Simulation summary

LuFe2Si2 (space group I4/mmm) by r2SCAN → density 7.61 g/cm³, cohesive energy 5.16 eV/atom, states at Fermi level 0.30 per eV per atom
SrMn2SiAs (space group #123) by r2SCAN → density 4.89 g/cm³, energy above competing phases 101 meV/atom, cohesive energy 3.84 eV/atom, states at Fermi level 0.12 per eV per atom
MnFeO3 (space group #33) by r2SCAN+U → density 5.30 g/cm³, energy above competing phases 80 meV/atom [lab value: MnFeO3 (bixbyite, Ia-3): density = 5.032 g/cm³ (X-ray)]
gamma-MnP4 by r2SCAN → density 4.10 g/cm³, energy above competing phases -71 meV/atom, cohesive energy 3.70 eV/atom [lab value: MnP4 (monoclinic, eight-layer stacking variant, C2/c): density = 4.09 g/cm³ (directly measured density)]
SiB4N5 (space group #8), without spin polarization by PBE → density 1.97 g/cm³, cohesive energy 6.70 eV/atom
LuCo3Be2 (space group #191) by PBE → density 8.52 g/cm³, energy above competing phases -1 meV/atom, cohesive energy 4.73 eV/atom, states at Fermi level 1.19 per eV per atom
NaCr3S3 (space group #176) by r2SCAN+rVV10 → density 3.62 g/cm³, energy above competing phases 106 meV/atom, cohesive energy 3.97 eV/atom
Sc2Ti4Cu3 (space group I4/mmm) by PBE → density 5.19 g/cm³, energy above competing phases 56 meV/atom, cohesive energy 4.55 eV/atom, states at Fermi level 0.96 per eV per atom
NaLaAu2 (space group #63) by PBE → density 8.94 g/cm³, energy above competing phases 54 meV/atom, cohesive energy 3.43 eV/atom, states at Fermi level 0.62 per eV per atom
LiMnCrCl6 (space group R3) by PBE → density 2.75 g/cm³, energy above competing phases 37 meV/atom, cohesive energy 3.30 eV/atom
ScMnC2 (space group #194), without spin polarization by r2SCAN → density 5.13 g/cm³, cohesive energy 5.87 eV/atom, states at Fermi level 0.70 per eV per atom
K2PtF4 (space group #139), without spin polarization by r2SCAN → density 4.53 g/cm³